* Au2CuSn3(11-20) surface (#182), 11.1 Å film: r2SCAN+D3(BJ) surface energy σ 0.94 J/m²
* ClCu6O8Y (#225), Y(i)⁰ center, 32-atom cell: vdW-DF2 electronic density of states near the Fermi level (within about 0.4 eV) 0.386 states/eV per atom
* Be3S2Te2Zn (#35): r2SCAN meta-GGA reciprocal of the direction-averaged inverse hole effective mass 0.339 m_e, shear modulus (VRH average) 44.73 GPa, VRH Young's modulus 111.0 GPa, maximum zone-centre vibrational frequency of the computational cell 570.2 cm⁻¹, ΔH_mix relative to Be3ZnTe4 (P-43m) and Be3ZnS4 (P-43m) 94.78 meV atom⁻¹, Poisson's ratio from the Hill-averaged bulk and shear moduli 0.240
* MgRh5Zr4(110) surface (#123), 9.2 Å film: HSE06 hybrid DFT electronic density of states near the Fermi level (within about 0.2 eV) 0.438 states/eV per atom
* EuMo6Se8 (#148), Se(Mo)⁰ center, 30-atom cell: HSE06 hybrid DFT total spin magnetic moment of the cell 14.12 μB, largest on-site spin moment 6.896 μB
* Hf2GaAl3 (R-3m), Mn substituting for Hf, 1 in 8: DFT (PBEsol) electronic density of states near the Fermi level (within about 0.4 eV) 0.382 states/eV per atom, spin polarisation near the Fermi level -1.48 %, total spin magnetic moment of the cell 2.717 μB, largest on-site spin moment 3.231 μB
* Pd3Se(100) surface (#63), 11.5 Å film: r2SCAN meta-GGA electronic density of states near the Fermi level (within about 0.2 eV) 0.555 states/eV per atom
* FeSb3SeTe3Y8 (#166): SG4 calculated Eg 0.00 eV
* Zn2TiO4 (P4322), Ta substituting for Ti, 1 in 4: DFT-LDA (remark: doubtful: it includes the strain energy of another functional's geometry) substitutional energy 1.49 eV
* Al2CaZn4 (#139): mBEEF electronic density of states near the Fermi level (within about 0.4 eV) 0.379 states/eV per atom
* Ni3Rh2(001) surface (#71), 6.4 Å film: WC net spin moment 0.66 μB per atom
* Ag2Au6Sn (#71): r2SCAN meta-GGA mean atomic volume 18.1 Å³/atom
* In3SSe2 (#12), S(Se)⁰ center (site 2 of 2), 36-atom cell, from the pure elements: rVV10 E_f -0.28 eV
* Nb2Pd5Ru (#55), Ru(Nb)⁰ center, 32-atom cell, from the pure elements: HSE06 hybrid DFT (remark: doubtful: it includes the strain energy of another functional's geometry) E_f 3.18 eV
* Ge3PdPt7Si5 (#6), V(Pt)⁰ center (next to 4 Ge, 4 Pt and 2 Si), 32-atom cell: DFT (PBEsol) electronic density of states near the Fermi level (within about 0.4 eV) 0.257 states/eV per atom
* BaCoO6Os(11-20) surface (#149), 7.6 Å film: r2SCAN meta-GGA surface energy σ 0.78 J/m²
* Ga5Ru6Ta(010) surface (#65), 12.8 Å film: r2SCAN meta-GGA electronic density of states near the Fermi level (within about 0.2 eV) 0.766 states/eV per atom
* Al3Ir (#194), Ta(Ir) center, 25% Ta: HSE12 electronic density of states near the Fermi level (within about 0.4 eV) 0.196 states/eV per atom
* Ge2La3Ni2(100) surface (#71), 8.5 Å film: HISS (remark: doubtful: it includes the strain energy of another functional's geometry) surface energy σ 1.19 J/m²
* Cs2Co3S4 (C2/m), K substituting for Cs, 1 in 8: PBEsol+DMFT long-time d-shell moment in the paramagnet (maximum over sites) 2.808 μB, maximum equal-time d-shell moment 2.846 μB
* CdS3Zn2(11-20) surface (#160), 5.8 Å film: HSE06 hybrid DFT surface energy σ 0.41 J/m²
* Al2LaPtRh(100) surface (#129), 4.3 Å film: r2SCAN meta-GGA surface energy σ 1.34 J/m²
* FeHf2V3 (#194): DFT (PBEsol) (remark: without LO-TO splitting) top zone-centre optical mode 345 cm⁻¹
* BiBr6InTl2 (#146), Zn(Tl) center (site 2 of 2), 1 in 8: HSE06 hybrid DFT calculated largest energy gap near the Fermi level 1.800 eV, calculated HOMO-LUMO gap 0.000 eV